First-principles data

At the scalar-relativistic ωB97M-V level, an isolated pair of neutral Cu and Ba atoms (lowest electronic state found, classical scattering by the repulsive part of the potential, by centre-of-mass energy) (remark: not checked against measurements) shows a momentum-transfer cross section at 100 eV of 4.38 Å², a momentum-transfer cross section at 300 eV of 2.80 Å², a momentum-transfer cross section at 1000 eV of 1.60 Å² and a momentum-transfer cross section at 3000 eV of 0.846 Å².

According to a collision-limit estimate on ωB97M-V//PBE0-D3(BJ), the gas-phase reaction Zr(OMe)4(NH2Me) → Zr(OMe)4 + MeNH2 (remark: not checked against measurements) has a log₁₀ of the upper-bound high-pressure-limit rate coefficient in s⁻¹ at 200 °C of 10.2, a log₁₀ of the upper-bound high-pressure-limit rate coefficient in s⁻¹ at 300 °C of 11.4 and a log₁₀ of the upper-bound high-pressure-limit rate coefficient in s⁻¹ at 400 °C of 12.2.

According to BEEF-vdW on rev-vdW-DF2 geometries, an ordered monolayer of the silanetriol C12H12O3Si (O-H* + R-Si(OH)3 → O-Si(OH)2R* + H2O, R = biphenyl-4-yl) on α-cristobalite SiO2(101) with 4.9 single silanols per nm² (2.45 molecules per nm², 1 per cell) (remark: this kind of calculation missed its lab check; such changes were mostly too negative; the silanes aren't cross-linked) has a ΔΦ (vacuum level shift, no band bending) of -1.81 eV.

According to r2SCAN meta-GGA, polar o-HfO2 with 12.5% of the cations replaced by La and 3.12% of the O sites left vacant as compensation ((001) thin film under 0% epitaxial strain, equal biaxial, one Hf28La4O62 SQS supercell, single-domain, Cartesian 1 along the longest lattice vector of the polar cell, 3 along +P with fluorite as the zero of polarization) (remark: not checked against measurements) has a piezoelectric stress constant e33 of -0.64 C/m2, a piezoelectric stress constant e31 of -1.36 C/m2, a piezoelectric stress constant e32 of -1.33 C/m2, a piezoelectric stress constant e15 of -0.16 C/m2 and a piezoelectric stress constant e24 of 0.47 C/m2.

According to transition-state theory on rev-vdW-DF2//r²SCAN+rVV10, the reaction MoO2Cl2 → MoO2Cl* + Cl* at a full inhibitor layer of acetic acid (bound by AcOH → C2H3O2* + ½ H2; 6.8 per nm²), less one molecule per cell, on bare Co(0001) (1.47 nm² cell, gas at 10 Pa) (remark: not checked against measurements; the inhibitors move aside, over an unknown barrier; with estimated vibrations) has an Arrhenius activation energy for reaction from the adsorbed state (400 °C) of 0.22 eV, a decadic logarithm of the rate coefficient in s⁻¹ for reaction out of the adsorbed state at 400 °C of 11.6, a common logarithm of the rate coefficient for the reverse process (per second) at 400 °C of 10.9 and a log10 of the forward rate per site in s⁻¹ at 400 °C, ignoring the reverse reaction of 4.2.

According to harmonic transition-state theory on rev-vdW-DF2, the NiSi(010) surface step CHCHCHCHCH(ad) → CHCHCHCCH(ad) + H(ad) (Ni/Si-terminated, cell edges b < a < c) (remark: this method missed its lab check on barriers; the surface itself rearranges) has a log10 of the forward rate coefficient in s⁻¹ at 200 °C of 2.4, a log10 of the forward rate coefficient in s⁻¹ at 300 °C of 4.4 and a log10 of the forward rate coefficient in s⁻¹ at 400 °C of 5.9.

According to r²SCAN+rVV10, wurtzite ZnO with 33.3% Mg on the cation sublattice ((0001) monodomain film, in-plane biaxial strain -2%, a single quasi-random Zn32Mg16O48 configuration) (remark: not checked against measurements) has a piezoelectric stress constant e33 of 1.15 C/m2, a piezoelectric stress constant e31 of -0.74 C/m2, a piezoelectric stress constant e15 of -0.58 C/m2 and a substrate-clamped piezoelectric coefficient (e31,f) of -1.29 C/m2.

According to RPBE//r²SCAN+rVV10, the reaction C5H13O3Si* + H* → C5H14O3Si at a full inhibitor layer of trimethoxy(propyl)silane (bound by Si(nPr)(OMe)3 + H* → SiC5H13O2* + CH4O; 1.8 per nm²) on TiN(111) surface with a full O monolayer at bulk-continuation N sites, one in three O present as O-H (A = 1.62 nm² per cell) (remark: r2SCAN+rVV10 missed its lab check on layers' densities and losses) has a barrier height of 1.74 eV, an energy change of reaction, with the products still adsorbed of 1.59 eV, an E_rxn, separated final state of 0.79 eV and a ΔE_des (gaseous product) of -0.80 eV.

According to r²SCAN-D4//ωB97X-D3(BJ), the gas-phase dissociative ionization e⁻ + TeMe(CF3) → Te(CF3) + CH3⁺ + 2 e⁻ (remark: not checked against measurements) has a thermochemical threshold at 0 K of 12.31 eV.

At the HSE06 on r²SCAN geometries level, interstitial H (charge 0; as H on metal; nearest metals Zn at 1.7 Å, Zn at 1.9 Å, In at 2.1 Å, In at 2.7 Å and Zn at 3.1 Å) in amorphous oxide of In and Zn in the atomic ratio 1:3 (remark: not checked against measurements; a learned potential made the glass; the structure isn't a minimum in HSE06; this form is never the stable one in HSE06) shows a root-mean-square width of the entire electron spin resonance spectrum arising from indium, gallium and hydrogen hyperfine interactions of 23.1 mT, a second-moment width √M2 of the full In, Ga and H ESR hyperfine envelope omitting the nucleus with the largest share of M2 of 16.0 mT and a spin PR (fraction of the ~150-atom supercell) of 0.050.

At the HSE06 hybrid DFT level, oxygen vacancy near the a-Al2O3/a-InGa3Zn2O8 interface (site in the amorphous InGa3Zn2O8 film, 2.8 Å off interface 2, bonds to 3 gallium and 1 zinc) (remark: one site in one model; shallow levels aren't counted; a lower structure may be missing) shows a stable defect charge from VBM to CBM of amorphous InGa3Zn2O8 of 2 e.

According to scalar-relativistic r²SCAN, an isolated neutral V–As atom pair (pair energy minus the sum of the isolated-atom energies, lowest state found) (remark: not checked against measurements) has an E_int at R = 0.6 Å of 696.6 eV, an E_int at R = 0.7 Å of 419.2 eV and an E_int at R = 0.8 Å of 263.9 eV.

According to DD-r²SCAN, O_i in cubic Y2O3 (space group Ia-3, no. 206) (ground-state structure at each charge state q) (remark: not checked against measurements) has a (−2/0) charge transition level above the VBM of 2.69 eV, a pressure coefficient of the (0/-2) charge transition level with respect to the valence band edge of 11 meV/GPa and a pressure coefficient of the energy separation from the (0/-2) level up to the CBM of 18 meV/GPa.

At the PBE0-D3(BJ) on r²SCAN+rVV10 geometries level, the reaction Al-O + H2O → Al-OH + H-O of one molecule with one Al-O bond in amorphous HfAl2O5 (at one 1.73 Å bond picked for a low transition state and for a low product, with the attacked Al bonded to 4 O, and the leaving O to 3 Al at angles of 116° and 125° to the bond) (remark: not checked against measurements; a learned potential made the glass; the search is unsure in glasses with a metal) shows an energy of the pre-reaction complex relative to the gas-phase molecule and the bare glass of 0.00 eV.

According to RPBE at r²SCAN's lattice, the O_i-Ga_In associate in bixbyite In2O3 (q = +2, point group C1) has a mean separation of the defect's oxygen atom from 2 neighbouring oxygen atoms of 1.465 Å.

At the r2SCAN meta-GGA level, dangling bond on a silicon atom with two Si and one O nearest neighbors, in the vicinity of the HfSiO4/Si(001) interface (0.6 Å into the Si from interface 2, the lower (001) face of Si against HfSiO4, total charge 0, reaction: Si• + H2O → Si-OH + H) (remark: one path at one site in one model; the bonds that change differ from those named; the released atom ends up bonded, not free; not checked against measurements) shows a relative energy of the transition state (zero: separated neutral dangling bond and H2O gas molecule) of 0.18 eV.

At the PBEsol + Kubo-Greenwood level, H atoms randomly occupying interstitial sites in Ti (space group P63/mmc, no. 194) (c = 3.1/100 per lattice site, no phonons, direction-averaged) (remark: not checked against measurements; the extrapolation to zero broadening is over 20% unsure; unreliable and perhaps mostly an artifact, as the method gives even the perfect crystal a sizable resistivity) shows an electrical resistivity in the T → 0 limit of 19.0 μΩ·cm and a residual resistivity per unit defect concentration of 6.1 μΩ cm per % of sites.

According to harmonic transition-state theory on RPBE//rev-vdW-DF2, the dissociation step *Al(C2H5)I → *AlI + *C2H5 on the Al-terminated (001) facet of theta-phase CuAl2 has a log10 of the forward rate coefficient in s⁻¹ at 200 °C of 6.0, a log10 of the forward rate coefficient in s⁻¹ at 300 °C of 7.1, a log10 of the forward rate coefficient in s⁻¹ at 400 °C of 7.8 and a log10 of the reverse reaction rate per site in s⁻¹ at unit coverages and 300 °C of 8.7.

According to optB86b-vdW on r²SCAN geometries, Cu dissolved in TiC (space group Fm-3m, no. 225) (element-rich limits at μi = μi(pure element) or where a vacancy formation energy reaches zero, other compounds neglected) (remark: not checked against measurements) has an activation energy for interstitial diffusion at equilibrium under Ti-rich conditions, referenced to the most stable site of 5.13 eV and an activation energy for interstitial diffusion at equilibrium under C-rich conditions, referenced to the most stable site of 4.27 eV.

At the PBE0-D3(BJ)//ωB97X-D3(BJ) level, gas-phase CH3CHNHCH(CH3)2⁺ production via e⁻ + HNiPr2 → CH3CHNHCH(CH3)2⁺ + CH3 + 2e⁻ (parent molecule: diisopropylamine) shows a thermochemical threshold at 0 K of 8.44 eV.

At the CCSD(T)//ωB97X-D3(BJ) level, gaseous BF (name: boron monofluoride) shows a first vertical ionization energy of 11.20 eV and a first adiabatic ionization energy of 11.11 eV.

At the RPBE on r²SCAN+rVV10 geometries level, Re single atom on suspended monolayer h-BN with a single V_N defect (remark: not checked against measurements; leaving the opening costs more) shows an activation energy for passing through the sheet from above, starting from the landing site of 3.79 eV and an Eb(bottom→top) through the sheet, referenced to the landing site of 3.78 eV.

At the transition-state theory with Eckart tunneling on r²SCAN-D4//ωB97X-D3(BJ) level, the gas-phase reaction MoH2Cp2 + SiH3OH → MoH(OSiH3)Cp2 + H2 (second reactant: a molecular model of a lone silanol, in its smallest model; surface modeled: silica) (remark: not checked against measurements) shows a log10 k_HPL at 100 °C (k in cm³/molecule/s) of -37.7, a log10 k_HPL at 200 °C (k in cm³/molecule/s) of -32.8, a log10 k_HPL at 300 °C (k in cm³/molecule/s) of -29.5 and a log10 k_HPL at 400 °C (k in cm³/molecule/s) of -27.2.

At the r²SCAN+rVV10 level, the reaction Zn* + 2 F* + 2 SiBr4(g) → Zn vacancy + ZnBr2(g) + 2 SiFBr3(g) at a top Zn atom (originally bonded to 5 F) on ZnF2(110) (1.65 nm² cell) (remark: this method missed its lab check on which materials etch) shows an overall reaction energy per atom removed of 1.28 eV.

At the RPBE + defect scattering theory level, V_Si in MoSi2 (space group I4/mmm, no. 139) (remark: not checked against measurements; only the initial slope, as a whole at.% may add far less; may not be converged with the cell's size) shows a Δρ0,avg/c in the dilute limit of 193 μΩ cm per at.%.

At the RPBE + transition-state theory with r²SCAN vibrations level, the aluminum adatom on the mixed aluminum–gold-terminated (10-1) face of AuAl in the P21/m structure (ideal surface cut, minimum-energy termination, setting with β = 92°) (remark: the same calculation in r2SCAN missed its lab check on pure metals' adatoms; a lower path may exist; may depend on the cell's size; this ideal face wouldn't be stable in equilibrium) shows a decimal logarithm of the defect diffusivity in cm²/s for surface migration across [010] at 300 °C of -8.9.

At the ωB97X-D3(BJ) level, the gas-phase ligand-exchange reaction Ti(CH3)Cl3 + AlH3 → TiH(CH3)Cl2 + AlH2Cl shows an interatomic distance R(Ti-H) of the newly created bond in the first product of 1.68 Å, a first-product Mayer bond order for the newly created Ti–H bond of 0.97, a Hirshfeld charge of Ti in the first product of 0.47 e, a length of the newly formed Al–Cl bond in the second product of 2.10 Å, a MBO(Al–Cl) for the new bond in the second product of 1.18 and a Hirshfeld charge of the aluminum atom in the second product of 0.52 e.

According to RPBE//r²SCAN+rVV10, an inhibitor layer of (dimethylamino)trimethylsilane (bound by SiMe3(NMe2) → SiC5H14N* + ½ H2) on bare Cu(111) (1.48 nm² cell) (remark: r2SCAN+rVV10 missed its lab check on layers' densities and losses; the full layer is unfavourable at 200 °C and 100 Pa; the full layer's count is a toss-up; this layer may not form) has a saturation coverage, until sites run out or further molecules gain over 0.5 eV less than the first of 2.7 molecules per nm².

According to r2SCAN meta-GGA, BN (space group F-43m, no. 216) (under uniaxial tension along [100], all other stress components relaxed) (remark: not checked against measurements; in r2SCAN an instability sets in before the peak) has a nominal tensile strain at the stress maximum of 45 %.

At the r2SCAN meta-GGA level, Cu_Ga with added H near the a-Al2O3/a-InGaZnO4 interface (z = 1.9 Å into amorphous InGaZnO4, with z = 0 at interface 1) (remark: one site in one model; a metastable level in HSE06; the glass itself may hold the carrier; includes a wider rearrangement of the stack; its depth differs with its charge; the same calculation in HSE06 missed its lab check) shows a +3/+2 CTL referenced to the VBM of amorphous InGaZnO4 of 0.61 eV.

According to r²SCAN+rVV10, Pca2₁ HfO2 with Ce on 6.25% of cation sites, the dopants filling neighbouring cation planes one after another along b (σ = 0, Hf30Ce2O64 simulation cell, monodomain, direction 1 = longest axis, direction 3 = +P defined from the fluorite structure) (remark: not checked against measurements) has a piezoelectric stress constant e33 of -1.57 C/m2, a piezoelectric stress constant e31 of -1.57 C/m2, a piezoelectric stress constant e32 of -1.49 C/m2, a piezoelectric stress constant e15 of -0.21 C/m2 and a piezoelectric stress constant e24 of 0.63 C/m2.

According to harmonic transition-state theory on RPBE//rev-vdW-DF2, the reaction Ru(CH2CHCHCH2)(PhEt)* → Ru(CH2CHCHCH)(PhEt)* + H* on Ru(0001) precovered with 3.8 NH per nm² (1.59 nm² cell, PhEt: ethylbenzene) (remark: may be too fast, as any rise to the separated fragments isn't counted) has a log10 γ (reaction probability per gas-phase collision with the surface, no blocking by the layer, 300 °C) of -19.0.